Calculated properties

At the HSE level, La on the Hf site complexed with Mg on the Hf site in monoclinic HfO2 (P2_1/c) (remark: the host may rearrange around La_Hf–Mg_Hf(+2); the host may rearrange around La_Hf–Mg_Hf(0)) shows a (+2/0) level relative to the valence band maximum of 0.19 eV and a (+2/0) level's depth below the conduction band minimum of 5.50 eV.

At the HSE level, the (010) surface plane of CdDyCsTe3 (Cmcm) (terminated by a half-occupied layer of Cs over 2 Te, from the bulk band edges) (remark: 4f levels left out) shows a valence band maximum below the vacuum level of 3.04 eV.